First-principles data

We ran r²SCAN on W_Ru at the Σ5(210)[001] STGB in RuAl (CsCl structure) (2.51 at/nm² of solute) (remark: the solute changed the boundary's structure) and found that its shortest W–Ru interatomic distance is 2.57 angstrom, its shortest W–W interatomic distance is 2.98 angstrom, its shortest W–Al interatomic distance is 2.99 angstrom and its additional expansion perpendicular to the boundary plane vs. the clean boundary is 0.03 angstrom.